compound & space group & functional & density [g/cm³] & energy above competing phases [meV/atom] & cohesive energy [eV/atom] & states at Fermi level [per eV per atom] \\
\hline
trigonal Li$_2$Ni$_2$IrSi & P$\bar{3}$m1 & PBE & 8.69 & 47 & 4.48 & 0.22 \\